When the Ba5Sb4(100)/barium stannate (100) heterojunction is calculated with r²SCAN+rVV10 with HSE06 band edges, the valence offset (film less substrate) is 3.15 eV and the conduction offset (film less substrate) is 1.28 eV.
When strontium sulfide (100)/Ba3In2O6(001), coincidence cell 2 is calculated with r²SCAN+rVV10, the work of separation is 0.511 J/m², the shortest distance across is 2.68 Å and the interface dipole is 0.798 eV.